monoclinic Ru<sub>2</sub>Sm<sub>3</sub>Ge<sub>4</sub> [C2/m] / r2SCAN / mean Bader effective charge Q<sub>B</sub> of Sm: 1.50 e / mean Bader effective charge Q<sub>B</sub> of Ru: -0.80 e / mean Bader effective charge Q<sub>B</sub> of Ge: -0.73 e
CaHfRuO6 [P-31c] / r2SCAN / mean Bader effective charge Q<sub>B</sub> of Ca: 1.66 e / mean Bader effective charge Q<sub>B</sub> of Hf: 2.69 e / mean Bader effective charge Q<sub>B</sub> of Ru: 2.26 e / mean Bader effective charge Q<sub>B</sub> of O: -1.10 e
WTeSe [P-6m2] / r²SCAN+rVV10 / mean Bader effective charge Q<sub>B</sub> of W: 0.94 e / mean Bader effective charge Q<sub>B</sub> of Te: -0.33 e / mean Bader effective charge Q<sub>B</sub> of Se: -0.61 e
tetragonal Ir<sub>9</sub>CoTi<sub>2</sub> [P4/mmm] / r2SCAN / mean Bader effective charge Q<sub>B</sub> of Ti: 1.64 e / mean Bader effective charge Q<sub>B</sub> of Co: 0.65 e / mean Bader effective charge Q<sub>B</sub> of Ir: -0.44 e
monoclinic Ti<sub>6</sub>C<sub>3</sub>ON<sub>2</sub> [C2/m] / r2SCAN / mean Bader effective charge Q<sub>B</sub> of Ti: 1.81 e / mean Bader effective charge Q<sub>B</sub> of C: -1.94 e / mean Bader effective charge Q<sub>B</sub> of O: -1.44 e / mean Bader effective charge Q<sub>B</sub> of N: -1.79 e
orthorhombic VLiCs<sub>2</sub>S<sub>4</sub> [Fddd] / r²SCAN+rVV10 / mean Bader effective charge Q<sub>B</sub> of Cs: 0.83 e / mean Bader effective charge Q<sub>B</sub> of Li: 0.87 e / mean Bader effective charge Q<sub>B</sub> of V: 1.61 e / mean Bader effective charge Q<sub>B</sub> of S: -1.03 e
monoclinic GaZn<sub>3</sub>Ir<sub>2</sub>Sr<sub>2</sub> [Cm] / r2SCAN / mean Bader effective charge Q<sub>B</sub> of Sr: 1.36 e / mean Bader effective charge Q<sub>B</sub> of Ir: -1.47 e / mean Bader effective charge Q<sub>B</sub> of Zn: 0.04 e / mean Bader effective charge Q<sub>B</sub> of Ga: 0.11 e
monoclinic MnSbTe<sub>4</sub> [C2/m] / r²SCAN+rVV10 / mean Bader effective charge Q<sub>B</sub> of Mn: 0.87 e / mean Bader effective charge Q<sub>B</sub> of Sb: 0.55 e / mean Bader effective charge Q<sub>B</sub> of Te: -0.36 e
hexagonal Al<sub>4</sub>Ga<sub>2</sub>Ba<sub>3</sub> [P-6m2] / r2SCAN / mean Bader effective charge Q<sub>B</sub> of Ba: 1.22 e / mean Bader effective charge Q<sub>B</sub> of Ga: -1.14 e / mean Bader effective charge Q<sub>B</sub> of Al: -0.35 e
monoclinic GeSi<sub>2</sub>Se<sub>6</sub> [C2/c] / r²SCAN+rVV10 / mean Bader effective charge Q<sub>B</sub> of Ge: 1.01 e / mean Bader effective charge Q<sub>B</sub> of Si: 2.18 e / mean Bader effective charge Q<sub>B</sub> of Se: -0.89 e
monoclinic Cu<sub>4</sub>Rh<sub>3</sub>Zr<sub>2</sub> [C2/m] / r2SCAN / mean Bader effective charge Q<sub>B</sub> of Zr: 1.64 e / mean Bader effective charge Q<sub>B</sub> of Rh: -0.82 e / mean Bader effective charge Q<sub>B</sub> of Cu: -0.21 e
hexagonal Rh<sub>6</sub>CaGe<sub>3</sub>Si [P-6m2] / r2SCAN / mean Bader effective charge Q<sub>B</sub> of Ca: 1.41 e / mean Bader effective charge Q<sub>B</sub> of Rh: -0.50 e / mean Bader effective charge Q<sub>B</sub> of Ge: 0.22 e / mean Bader effective charge Q<sub>B</sub> of Si: 0.94 e